Computed values

r²SCAN run on MnRuP (space group Pnma) finished: field gradient Vzz (Mn) = -1.14 ×10²¹ V/m², field gradient's asymmetry (Mn) = 0.76, quadrupole coupling size (Mn) = 9.12 MHz, highest NQR line (Mn) = 2.51 MHz, field gradient Vzz (Ru) = -3.52 ×10²¹ V/m², field gradient's asymmetry (Ru) = 0.37
r2SCAN+rVV10 run on C₂₄H₂₆O₆S₂ (space group P1̄, triclinic) finished: field gradient Vzz (S) = -20.3 ×10²¹ V/m², field gradient's asymmetry (S) = 0.36, quadrupole coupling size (S) = 34.1 MHz, highest NQR line (S) = 17.4 MHz
r2SCAN+U run on Mg₂Fe₃O₈ (space group C2/m, monoclinic) finished: field gradient Vzz (Mg) = -0.75 ×10²¹ V/m², field gradient's asymmetry (Mg) = 0.24, quadrupole coupling size (Mg) = 3.62 MHz, highest NQR line (Mg) = 1.08 MHz
r²SCAN run on HfFe₂P₂ (space group P3̄m1, trigonal) finished: field gradient Vzz (P) = 1.43 ×10²¹ V/m², field gradient's asymmetry (P) = 0.33
r²SCAN run on Pd₂ZrSb (space group P6₃/mmc, hexagonal) finished: field gradient Vzz (Pd) = -4.49 ×10²¹ V/m², field gradient's asymmetry (Pd) = 0.00, quadrupole coupling size (Pd) = 71.7 MHz, highest NQR line (Pd) = 21.5 MHz, field gradient Vzz (Zr) = -1.89 ×10²¹ V/m², field gradient's asymmetry (Zr) = 0.00
r²SCAN run on Cu₂Au₃ (space group I4/mmm, tetragonal) finished: field gradient Vzz (Cu) = -0.72 ×10²¹ V/m², field gradient's asymmetry (Cu) = 0.00, quadrupole coupling size (Cu) = 3.81 MHz, highest NQR line (Cu) = 1.90 MHz
r²SCAN run on LiYMgCl₆ (space group P3̄1c, trigonal) finished: field gradient Vzz (Mg) = 0.008 ×10²¹ V/m², field gradient's asymmetry (Mg) = 0.00, quadrupole coupling size (Mg) = 0.036 MHz, highest NQR line (Mg) = 0.011 MHz, field gradient Vzz (Cl) = -6.36 ×10²¹ V/m², field gradient's asymmetry (Cl) = 0.35
r2SCAN+rVV10 run on Y2GeBr2 (space group P-3m1) finished: field gradient Vzz (Br) = -2.20 ×10²¹ V/m², field gradient's asymmetry (Br) = 0.00, quadrupole coupling size (Br) = 16.4 MHz, highest NQR line (Br) = 8.22 MHz
r²SCAN run on Ti₃Cu₂Zn (space group P2/m, monoclinic) finished: field gradient Vzz (Cu) = -1.09 ×10²¹ V/m², field gradient's asymmetry (Cu) = 0.28, quadrupole coupling size (Cu) = 5.77 MHz, highest NQR line (Cu) = 2.93 MHz, field gradient Vzz (Zn) = 3.92 ×10²¹ V/m², field gradient's asymmetry (Zn) = 0.88
r²SCAN run on TiMo₂ (space group Fmmm, orthorhombic) finished: field gradient Vzz (Ti) = 2.16 ×10²¹ V/m², field gradient's asymmetry (Ti) = 0.44, quadrupole coupling size (Ti) = 12.9 MHz, highest NQR line (Ti) = 2.71 MHz, field gradient Vzz (Mo) = -1.90 ×10²¹ V/m², field gradient's asymmetry (Mo) = 0.01
r²SCAN run on MgAg3Au (space group Cmcm) finished: field gradient Vzz (Mg) = 0.41 ×10²¹ V/m², field gradient's asymmetry (Mg) = 0.15, quadrupole coupling size (Mg) = 1.98 MHz, highest NQR line (Mg) = 0.590 MHz
r2SCAN+U run on CaLaCuGaO₅ (space group Cm, monoclinic) finished: field gradient Vzz (Ca) = -2.13 ×10²¹ V/m², field gradient's asymmetry (Ca) = 0.29, quadrupole coupling size (Ca) = 2.10 MHz, highest NQR line (Ca) = 0.446 MHz, field gradient Vzz (La) = -11.0 ×10²¹ V/m², field gradient's asymmetry (La) = 0.40
r2SCAN+rVV10 run on C₁₀H₁₄CuN₂O₇S₂ (space group P1̄, triclinic) finished: field gradient Vzz (Cu) = -10.4 ×10²¹ V/m², field gradient's asymmetry (Cu) = 0.21, quadrupole coupling size (Cu) = 55.1 MHz, highest NQR line (Cu) = 27.7 MHz
r²SCAN run on SrGa₅ (space group I4/mmm, tetragonal) finished: field gradient Vzz (Sr) = 0.34 ×10²¹ V/m², field gradient's asymmetry (Sr) = 0.00, quadrupole coupling size (Sr) = 2.53 MHz, highest NQR line (Sr) = 0.422 MHz
r²SCAN run on Sr₃Pd₂Zn₂P₄ (space group P3̄m1, trigonal) finished: field gradient Vzz (Zn) = 0.61 ×10²¹ V/m², field gradient's asymmetry (Zn) = 0.00, quadrupole coupling size (Zn) = 1.80 MHz, highest NQR line (Zn) = 0.539 MHz
r²SCAN run on Sr₈PdAu₂ (space group C2/m, monoclinic) finished: field gradient Vzz (Pd) = -3.70 ×10²¹ V/m², field gradient's asymmetry (Pd) = 0.52, quadrupole coupling size (Pd) = 59.1 MHz, highest NQR line (Pd) = 16.9 MHz